- atomic H adsorbed on GaAs(110), with one OH on each top Ga and one H on each top As, coverage 0.74 per nm²: r2SCAN+rVV10 (remark: the surface is metastable, as it has a lower form; at best metastable, as a reacted form is lower in r2SCAN+rVV10; a bond of the surface opens) surface distortion energy 1.89 eV, interaction energy of the deformed adsorbate and surface -2.68 eV, change in nonlocal dispersion energy on adsorption -0.02 eV, ΔZPE of adsorption 0.19 eV, highest harmonic wavenumber of the adsorbate 2214 cm-1
- monoclinic hafnia, S_O defect, charge +3, spin 1/2, on the O site with 3 Hf at a mean 2.08 Å, about C1 symmetry, nucleus: O with 3 Hf at 2.06 to 2.15 Å, 2.53 Å from the atom with the most spin: DD-PBE0 on HSE06 geometries (remark: this charge is never the stable one) ¹⁷O isotropic hyperfine coupling constant -26.1 MHz, uniaxial hyperfine constant b of the oxygen-17 nucleus (A∥ = a + 2b) -14.4 MHz, oxygen-17 quadrupole coupling constant (QCC) 1.29 MHz, Voronoi spin population of the atom 0.089 electrons
- NH3-assisted hydrolysis of the Si–N bond in the silicon nitride cluster model Si(NH2)3-NHSiH3 in aqueous solution, 3 further explicit waters, etchant at 1 mol/L, associative path: ωB97M-V/SMD//B3LYP-D4 (remark: this method missed its lab check; in ωB97M-V/SMD it lies below a neighboring minimum, so is no barrier from that side) free energy of TS1 (Si–O formation with H transfer) relative to the isolated reactants at 25 °C 69.3 kJ mol⁻¹
- (100)-oriented germanium (2×1 surface, 1 OH + 1 H on each dimer, all OH on one side of the dimer row), etch step (*Ge)2(*GeH)Ge(OH) + HCl(g) → (*Ge)2(*GeH)GeCl + H2O(g) (HCl replacing OH), at the Ge that starts bonded to O at 1.80, Ge at 2.44, Ge at 2.45 and Ge at 2.52 Å, whose 1.80 Å bond breaks, 1.28 nm² cell: HSE06-D3(BJ)//r2SCAN+rVV10 with a ωB97M-V cluster correction (remark: r2SCAN+rVV10 missed its lab check on barriers; a higher saddle may lie on the way; the saddle covers only a later part of the step; the saddle covers only part of the step) energy barrier for the back reaction from the adsorbed product complex 0.71 eV
- reduced-density amorphous InGaZnO4 (ρ = 5.53 g cm⁻³), In atom (bonded to 6 O; 2.90 Å from the defect) at interstitial H (charge +1; as a hydroxyl; nearest metals Ga at 2.3 Å, In at 2.8 Å, In at 2.9 Å, In at 3.2 Å and In at 3.3 Å): r2SCAN meta-GGA (remark: not checked against measurements; a learned potential made the glass; without the cell's charged background, about 0.2 eV higher per unit of positive charge; with the core hole its sign may differ) initial-state In 1s core-level binding energy shift relative to the In average in the defect-free film -0.13 eV, initial-state In 1s core-level binding energy shift relative to the same atom in the defect-free structure 0.11 eV
- perovskite NaTaO3, (001) film at +3% biaxial strain, space group Cc, pseudocubic axes a ≤ b: r2SCAN+rVV10 (remark: this method missed its lab check; the cell is polar, so this may be a frozen ferroelectric's response; r2SCAN+rVV10 missed a lab check of how strain shifts anatase's soft mode; the soft mode is very sensitive to the pseudopotentials) soft-mode frequency ωs in the a direction 75 cm-1, soft phonon frequency for polarization along b 75 cm-1, c-axis soft-mode frequency 56 cm-1, fraction of the a-axis ionic permittivity due to the soft mode 0.42, ratio of the soft-mode dielectric strength to the ionic permittivity along b 0.45, soft-mode dielectric strength normalised to the sum over all polar phonons (E ∥ c) 0.13
- one added water molecule (whole or as two hydroxyls) in amorphous In-Ga oxide (In:Ga = 1:1), at a site beside a void where it rests at charge 0 as two hydroxyls, with O bonded to In at 2.13 Å, In at 2.21 Å, and O bonded to In at 2.13 Å, In at 2.14 Å: HSE06 hybrid DFT (remark: a learned potential made the glass; not checked against measurements, and a related check on crystals missed; one site in one model) energy of the hydroxyl pair with respect to the undissociated molecule -0.55 eV
- K solute atom in the Σ9 (221)/[1-10] symmetric tilt GB of face-centred cubic Au, one solute atom per 0.77 nm²: r2SCAN meta-GGA (remark: this method missed its lab check) ΔE_seg for the most stable segregation site, bulk Au substitutional reference (negative = attractive) -1.01 eV
- aqueous [Ni(C4H3O6)(H2O)3]⁻, octahedral, triplet, ligand bound by 1 alcohol O and 2 carboxyl O, protonated at alcohol O; ligand, in any protonation state: L-tartrate: ωB97M-V/SMD//B3LYP-D4 with no outer waters IAO partial charge of Ni 1.36 e, intrinsic atomic orbital charge on the L-tartrate ligand -2.59 e, average intrinsic atomic orbital (IAO) charge per coordinated water molecule 0.08 e, most positive IAO partial charge among the hydrogen atoms 0.429 e, spin population on Ni 1.75
- methylated amorphous SiO2 (a model of SiOCH), with 2.8 Si-CH3 and 1.4 OH per nm², reaction O-H* + Mo(C6H6)2 → O-Mo(C6H6)(C6H6·H)*, 1.45 nm² cell: ωB97M-V//r2SCAN+rVV10 (remark: r2SCAN+rVV10 missed its lab check on barriers; a lower path may exist; a structure isn't fully relaxed; one patch of a glass that a learned potential made; the slab may have a lower form) ΔE‡ relative to the separated reactants 0.99 eV
- P in place of one Cu atom 2.1 Å below the Cu(111) surface: rev-vdW-DF2 z(P) − z(top atoms of clean surface) -2.14 Å, P offset from the lattice site 0.08 Å, distance between P and the closest Cu atom 2.49 Å, Bader charge on P -0.41 e, max. host atom displacement 0.04 Å
- Si(110) with 100% of its topmost atoms present as Si–H (one H each), band of the Si-H stretch of SiH bonded to three Si (12 modes per cell), 1.3 nm² cell: rev-vdW-DF2 intensity-weighted harmonic frequency ΣI_iω_i/ΣI_i 2065 cm-1